Calculations on orthorhombic ordered Mg₀.₇₅Zn₀.₂₅O (Pmm2, #25) (+1.5% biaxial strain in the (010) plane) with DFT-PBEsol yield an a-axis lattice constant of 3.544 Å, a b of 4.186 Å, a unit cell dimension c of 6.115 Å, a volumetric mass density of 3.703 g/cm^3, a mean NN distance of 2.037 Å and a shortest center-to-vertex distance in the O coordination polyhedron of 2.029 Å.